{"formula": "Ba2CdPBi", "sg": "Cmc2_1", "xc": "LC-ωPBE", "calculated smallest valence-to-conduction band gap at the same k-point [eV]": 5.082, "median energy of optical transitions [eV]": 7.935}